First-principles data

compound	symmetry	system	theory	remark	result
BaMgS₂	No. 59	-	DFT (LDA)	-	ΔEf -2.06 eV atom⁻¹
Zn₂Ga₃AlO₈	No. 166	shear strain of +5.4% between the [1-100] and [0001] directions	DFT (r2SCAN)	-	average electron effective mass 0.28 m₀
Ru5Mo3	P4/mmm	-	hybrid DFT (HSE06)	doubtful: the cell is unstable against strain in DFT	C44 126.8 GPa; ν_VRH 0.402
Cr₃C₂	No. 127	+0.5% biaxial strain parallel to (110)	DFT (r2SCAN)	-	density of states within about 0.2 eV of the Fermi energy 0.871 states/eV per atom; energy relative to the unstrained structure 0.696 meV/atom; average in-plane normal stress (+ tensile, − compressive) 2.775 GPa
MgCu2In2S5	P1	P1 order	PET-OMat-S (machine-learned potential)	-	Voigt–Reuss–Hill shear modulus 22.94 GPa; E_VRH 61.07 GPa; max. Γ phonon freq. (computed cell) 371.4 1/cm; relative energy E_rel (reference: Cm ordering) 16.71 meV/atom; ν_VRH 0.331; longitudinal sound speed in the polycrystalline material 4.722 km s⁻¹
HfZrZn₂Ga₄	No. 139	+0.5% biaxial strain parallel to (110)	DFT (r2SCAN)	-	V/N 16.4 A^3/atom
ZnLi₇	No. 225	-	AM05	-	lowest zone-center optical phonon frequency (negative if imaginary) 95.65 1/cm
Fe₂WCSn	No. 123	-	r2SCAN+rVV10	-	density of states within about 0.2 eV of the Fermi energy 0.543 states/eV per atom; spin polarization near the Fermi level -68.63 %; largest single-site spin moment (m_max) 2.214 μ_B; M_orb for the most magnetic atomic species 0.081 μ_B
HfGe	No. 71	fixed TaGe cell	BLYP	-	density of states within about 0.2 eV of the Fermi energy 0.916 states/eV per atom; Fermi velocity averaged over the Fermi surface 3.673 10⁵ m/s
Ba₄Pd₄Li₃CuZn₄	No. 160	-	DFT (PBEsol)	-	V/N 23.1 A^3/atom
KMnVF₆	No. 149	-2% biaxial strain parallel to (0001)	DFT (r2SCAN)	-	total magnetic moment per atom 0.78 μB per atom
Co3PtAl2	Cm	-	DFT (r2SCAN)	doubtful	V/N 12.7 A^3/atom
SBr₃	No. 8	-	r2SCAN+D3(BJ)	doubtful: two programs disagree under rev-vdW-DF2	average electron effective mass 1.74 m₀
BaVAsO₆	No. 149	-	hybrid DFT (HSE06)	-	V/N 13.7 A^3/atom
ZrNbC	No. 164	under an applied pressure of 2.5 GPa	DFT (r2SCAN)	-	density of states within about 0.4 eV of the Fermi energy 0.645 states/eV per atom
Cs₂TlI₃	No. 71	-	DFT (LDA)	doubtful: it includes the strain energy of another functional's geometry	ΔEf -1.42 eV atom⁻¹
K₂HgSiTe₄	No. 125	ordered P-42m structure with 100% unlike-atom pairs	DFT (LDA)	-	average electron effective mass 0.24 m₀
Zr₁₂In₂BiPb	No. 202	-	DFT (r2SCAN)	-	ρ 7.932 g cm⁻³; nearest-neighbor distance averaged over all atoms 2.894 Å; unit cell dimension a 11.34 Å; average distance from the Pb site to its 12 nearest neighbors 3.191 Å
Ba₃Sc₂HfO₉	No. 164	-	LAK	-	calculated E_gap 0.00 eV
Ca₃CdO₄	No. 47	-	DFT (r2SCAN)	-	V/N 13.7 A^3/atom
MgRh2S4	Fd-3m	-	GW (G0W0 from HSE06)	-	calculated E_gap 2.10 eV
Ti₄SiC₅	No. 160	-	rev-vdW-DF2	-	V/N 11.7 A^3/atom
SrGeF₆	No. 166	-	DFT (PBEsol)	without LO-TO splitting	maximum zone-center phonon frequency (no LO-TO splitting) 633 1/cm
Ba₂TlPCl₂	No. 187	uniaxial [1-100] strain of -2.25%	DFT (r2SCAN)	-	lowest zone-center optical phonon frequency (negative if imaginary) 26.38 1/cm